formula	system	functional	remark	result
gas-phase reaction MnCp(C2Me2)(CO)2 → MnCp(C2Me2)(CO) + CO	C2Me2: 2-butyne	a collision-limit estimate on ωB97M(2)//PBE0-D3(BJ)	not checked against measurements; far from the other functionals; a ground state's spin is unsure	log10 of the upper limit to the high-pressure-limit rate constant (s⁻¹) at 200 °C -6.6; log10 of the upper limit to the high-pressure-limit rate constant (s⁻¹) at 300 °C -2.1; log10 of the upper limit to the high-pressure-limit rate constant (s⁻¹) at 400 °C 1.1
gas-phase reaction MgCp(vinyl) → MgCp + vinyl	-	a collision-limit estimate on PBE0-D3(BJ)	not checked against measurements	log10 of the upper limit to the high-pressure-limit rate constant (s⁻¹) at 200 °C -14.0; log10 of the upper limit to the high-pressure-limit rate constant (s⁻¹) at 300 °C -8.5; log10 of the upper limit to the high-pressure-limit rate constant (s⁻¹) at 400 °C -4.6
the gas-phase reaction [GaMe2(NMe2)]2 → 2 GaMe2(NMe2)	-	a collision-limit estimate on ωB97M(2)//PBE0-D3(BJ)	not checked against measurements	log10 of the upper limit to the high-pressure-limit rate constant (s⁻¹) at 200 °C -0.4; log10 of the upper limit to the high-pressure-limit rate constant (s⁻¹) at 300 °C 3.1; log10 of the upper limit to the high-pressure-limit rate constant (s⁻¹) at 400 °C 5.5
the gas-phase reaction BBr → B + Br	-	a collision-limit estimate on ωB97M-V//PBE0-D3(BJ)	not checked against measurements	log10 of the upper limit to the high-pressure-limit rate constant (s⁻¹) at 200 °C -31.3; log10 of the upper limit to the high-pressure-limit rate constant (s⁻¹) at 300 °C -23.1; log10 of the upper limit to the high-pressure-limit rate constant (s⁻¹) at 400 °C -17.4
the gas-phase reaction GeCl(NH2)3 → GeCl(NH2)2 + NH2	-	a collision-limit estimate on ωB97M-V//PBE0-D3(BJ)	not checked against measurements	log10 of the upper limit to the high-pressure-limit rate constant (s⁻¹) at 200 °C -20.9; log10 of the upper limit to the high-pressure-limit rate constant (s⁻¹) at 300 °C -13.9; log10 of the upper limit to the high-pressure-limit rate constant (s⁻¹) at 400 °C -9.0
gas-phase reaction MnCl → Mn + Cl	-	a collision-limit estimate on ωB97M-V//PBE0-D3(BJ)	not checked against measurements	log10 of the upper limit to the high-pressure-limit rate constant (s⁻¹) at 200 °C -21.8; log10 of the upper limit to the high-pressure-limit rate constant (s⁻¹) at 300 °C -15.5; log10 of the upper limit to the high-pressure-limit rate constant (s⁻¹) at 400 °C -11.0
gas-phase reaction Hf(NMe2)4(py) → Hf(NMe2)4 + pyridine	py: pyridine	a collision-limit estimate on ωB97M(2)//PBE0-D3(BJ)	not checked against measurements	log10 of the upper limit to the high-pressure-limit rate constant (s⁻¹) at 200 °C 12.7
gas-phase reaction NbO(NH2)3 → NbO(NH2)2 + NH2	-	a collision-limit estimate on r²SCAN-D4//PBE0-D3(BJ)	not checked against measurements	log10 of the upper limit to the high-pressure-limit rate constant (s⁻¹) at 200 °C -23.9; log10 of the upper limit to the high-pressure-limit rate constant (s⁻¹) at 300 °C -16.7; log10 of the upper limit to the high-pressure-limit rate constant (s⁻¹) at 400 °C -11.6
gas-phase reaction Zr(CH2Ph)Cl3 → ZrCl3 + CH2Ph	-	a collision-limit estimate on PBE0-D3(BJ)	not checked against measurements	log10 of the upper limit to the high-pressure-limit rate constant (s⁻¹) at 200 °C -9.1; log10 of the upper limit to the high-pressure-limit rate constant (s⁻¹) at 300 °C -4.1; log10 of the upper limit to the high-pressure-limit rate constant (s⁻¹) at 400 °C -0.7
the gas-phase reaction GeH3(nPr) → GeH3 + nPr	-	a collision-limit estimate on PBE0-D3(BJ)	not checked against measurements	log10 of the upper limit to the high-pressure-limit rate constant (s⁻¹) at 200 °C -14.3; log10 of the upper limit to the high-pressure-limit rate constant (s⁻¹) at 300 °C -8.5; log10 of the upper limit to the high-pressure-limit rate constant (s⁻¹) at 400 °C -4.4
the gas-phase reaction Zn(CH2tBu)Cl → ZnCl + CH2tBu	-	a collision-limit estimate on r²SCAN-D4//PBE0-D3(BJ)	not checked against measurements	log10 of the upper limit to the high-pressure-limit rate constant (s⁻¹) at 200 °C -11.9; log10 of the upper limit to the high-pressure-limit rate constant (s⁻¹) at 300 °C -6.4; log10 of the upper limit to the high-pressure-limit rate constant (s⁻¹) at 400 °C -2.6
gas-phase reaction SnMe3(NEtMe) → SnMe3 + NEtMe	-	a collision-limit estimate on r²SCAN-D4//PBE0-D3(BJ)	not checked against measurements	log10 of the upper limit to the high-pressure-limit rate constant (s⁻¹) at 200 °C -6.2; log10 of the upper limit to the high-pressure-limit rate constant (s⁻¹) at 300 °C -1.7; log10 of the upper limit to the high-pressure-limit rate constant (s⁻¹) at 400 °C 1.4